Formula; Symmetry; Theory; Electron density of states mass [m_e]; Effective density of conduction states at 300 K [per cm³]; Distance to the next conduction band [eV]; Hole mass [m_e]; Hole density of states mass [m_e]; Effective density of valence states at 300 K [per cm³]
As1 Ba1 Ca1 Mg1 Sb1; Cmc2₁, #36; r²SCAN+rVV10; 0.48; 8.3e+18; 1.12; 0.42; 0.59; 1.1e+19